DFT results

Calculations on the hexagonal HgF2(11-20) surface (P63mc) with r²SCAN+rVV10 (remark: a learned potential puts a cut that couldn't be used 0.15 J/m² lower) yield a semilocal ionisation potential IP = E_vac − E_V of 7.27 eV and an electron affinity (semilocal DFT) of 6.12 eV. Calculations on the monoclinic Cd2SbBr2(10-2) surface (P21) (against: TiO2) with r²SCAN yield a semilocal ionisation potential IP = E_vac − E_V of 5.41 eV and an electron affinity (semilocal DFT) of 4.03 eV.